Simulation summary

Crystal, Space group, System, Theory, Result
BaMgO2, P3121, (01-12) surface, r2SCAN, surface energy σ 1.08 J m⁻²
triclinic BaAlSi5O2N7, P1, -, diffusion Monte Carlo on cohesion (with LDA's fixed nodes), DMC cohesive energy 6.10 eV per atom
monoclinic Li2AgF5, C2/c, -, HSE06, calculated E_gap 2.19 eV
monoclinic Y3ONS2, C2/m, -, r2SCAN, formation energy from the elements -2.69 eV per atom
tetragonal CoBe3, I4/mmm, (112) slab, r2SCAN, work function φ 5.14 eV
SrB2S4, R-3, -, HSE06, calculated lowest direct bandgap 3.93 eV
hexagonal TiGa6, P63/mmc, (20-21) slab, r2SCAN, surface energy σ 0.87 J m⁻²
Ti8C3N2, C2/m, (110) surface, r2SCAN, surface energy σ 2.54 J m⁻²
triclinic Li2Mn3F8, P-1, -, r2SCAN+U, volume 11.7 Å3/atom
monoclinic Na3YBr6, P21/c, -, r2SCAN, density 3.58 g/cm3; energy above the lowest-energy combination of other phases 11 meV atom⁻¹; cohesive energy per atom 3.47 eV per atom
orthorhombic HgSnBi2, Pmmn, -, r2SCAN+rVV10, relative excess of the density of states just below the Fermi level over that just above 0.70 %; smaller of the densities of states just below and just above the Fermi level 0.44 per eV per atom
ScBr2Cl, C2/m, -, r2SCAN+rVV10, formation energy from the elements -2.13 eV per atom